We ran HSE06 on the (010) Mn2HfWO8 surface (Cmmm) (3.5 Å film) (remark: not the ground state) and found that its largest single-site spin moment (m_max) is 3.490 μB.

When the (010) Li3OsO4 surface (C2/m) (4.3 Å film) is calculated with r2SCAN+D3(BJ) (remark: not the ground state), the N(E) within ~0.2 eV of E_F is 0.244 states/eV per atom, the electron spin polarization in an energy window around E_F is 100 % and the largest single-site spin moment (m_max) is 1.114 μB.

When the (11-20) HfPo surface (P6_3/mmc) (9.3 Å film) is calculated with PBEsol, the workfunction is 3.7 eV.

When La2Ir2Pt2P3 (I-4m2) is calculated with PET-MAD-S 1.6 (machine-learned potential), the bulk elastic modulus is 134 GPa.

When InGa5P2As4 (Pm) is calculated with HSE06, the theoretical energy band gap is 1.4 eV.

When the (10-10) surface of Ti6CuTe2 (P-62m) (18.3 Å film) is calculated with PBEsol, the surface energy per unit area is 1.5 J m-2.

We ran r2SCAN-L on the (100) ZrTiCu surface (I4mm) (9.2 Å film) and found that its N(E) within ~0.2 eV of E_F is 1.205 states/eV per atom.

We ran PET-OMAD-S (machine-learned potential) on Cu2SiS3 (Cmc2_1) and found that its formation energy per atom is -0.5 eV/atom.

When TiCr2TeS5 (Cm) is calculated with r2SCAN+rVV10, the N(E) within ~0.4 eV of E_F is 0.389 states/eV per atom, the electron spin polarization in an energy window around E_F is 46.48 % and the largest single-site spin moment (m_max) is 2.819 μB.

When TiMo5PtAl (Pmm2) is calculated with PBEsol, the Debye temperature Θ_D from the average sound velocity is 427.4 K.

When the (100) surface of SrSnS2 (Pmn21) (8.3 Å film) is calculated with r²SCAN, the E_vac − E_CBM is 3.0 eV.

When the B_{C} defect (site 3 of 4) in HfTa5C6 (P4/mmm) (1 in 24) is calculated with r2SCAN+SOC, the N(E) within ~0.4 eV of E_F is 0.283 states/eV per atom.